Computed values

In4GaAsSb4 (Imm2) by PET-OMat-S (machine-learned potential) => elastic Debye temperature θD 199.6 K
AlLuIn2S6 (R3, #146) by GGA-PBEsol => elastic Debye temperature θD 315.4 K
IrCuAl2 (P-6m2) by GGA-PBEsol => elastic Debye temperature θD 392.4 K
BaLi2Na2P2 (R-3m, #166) by HSE => elastic Debye temperature θD 369.9 K
W4Zn3CdO16 (P2, #3) by GGA-PBEsol => elastic Debye temperature θD 362.0 K
RhB2 (Pmmn, #59) by GGA-PBEsol => elastic Debye temperature θD 514.0 K
NbAlCaSrO6 (F-43m, #216) by MACE-MPA-0 (machine-learned potential) => elastic Debye temperature θD 621.3 K
AlAgZr (P-6m2, #187) by HSE => elastic Debye temperature θD 385.7 K
ZnNi2Nb (P4/mmm, #123) by GGA-PBEsol => elastic Debye temperature θD 414.7 K
Li2KCsTe2 (P-3m1, #164) by GGA-PBEsol => elastic Debye temperature θD 179.9 K
Ca3Ga2As4 (C2/c) by PET-OMat-S (machine-learned potential) => elastic Debye temperature θD 280.9 K
RhLiSe2 (P-3m1, #164) by GGA-PBEsol => elastic Debye temperature θD 301.0 K
Mg4ZnSe5 (R3m) by GGA-PBEsol => elastic Debye temperature θD 242.9 K
Si5C3Ge2 (I-4m2) by GFN1-xTB (tight binding) => elastic Debye temperature θD 624.5 K
zirconium germanate (I41/amd, #141) by GGA-PBEsol => elastic Debye temperature θD 581.4 K
PdTe3Se2 (P2/m) by PET-OMAD-S (machine-learned potential) => elastic Debye temperature θD 187.9 K
MgBaGeSe4 (P4/nbm, #125) by GGA-PBEsol => elastic Debye temperature θD 173.7 K
YTeH (P63/mmc, #194) by GGA-PBEsol => elastic Debye temperature θD 375.9 K
Cu2ZrTi (P4mm, #99) by GGA-PBEsol => elastic Debye temperature θD 382.5 K
HfZrMoNi (P4mm) by GGA-PBEsol => elastic Debye temperature θD 297.1 K
CuGaSiSe4 (I-4) by GGA-PBEsol => elastic Debye temperature θD 266.3 K
GeSSe (I212121, #24) by GGA-PBEsol => elastic Debye temperature θD 199.0 K
AlRu3Ti4 (Pmmm, #47) by GGA-PBEsol => elastic Debye temperature θD 467.8 K
CuPtTiMg (F-43m, #216) by GGA-PBEsol => elastic Debye temperature θD 320.7 K
CdLaAg2 (R-3m) by HSE => elastic Debye temperature θD 167.0 K
IrKS2 (P-3m1, #164) by GGA-PBEsol => elastic Debye temperature θD 318.1 K
ScWO4 (Cmmm) by GGA-PBEsol => elastic Debye temperature θD 522.2 K
Mo2TiWC4 (Pmm2, #25) by GGA-PBEsol => elastic Debye temperature θD 666.8 K
Zn4Cd4S7Se (P3m1, #156) by GGA-PBEsol => elastic Debye temperature θD 259.2 K
GaIn4As5 (Imm2, #44) by GGA-PBEsol => elastic Debye temperature θD 252.3 K
Al3AgTi2 (Cmmm, #65) by HSE12 => elastic Debye temperature θD 519.3 K
Pb3S2Se (Cmcm, #63) by GGA-PBEsol => elastic Debye temperature θD 218.9 K